TaTiO4 (space group I41md, tetragonal), gap: HSE06, wavelength: 589, thickness: 500 by an independent-particle absorption spectrum (r2SCAN+U, shifted to HSE06's gap) -> calculated height of the onset of absorption above the band gap 0.36 eV, refractive index at 589 nm 2.37, birefringence at 589 nm 0.250
elpasolite Cs2NaYF6 (space group Fm-3m), gap: HSE06, wavelength: 193, thickness: 500 by an independent-particle absorption spectrum (r2SCAN+rVV10, shifted to HSE06's gap) -> calculated height of the onset of absorption above the band gap 0.03 eV, refractive index at 193 nm 1.61, birefringence at 193 nm 0.000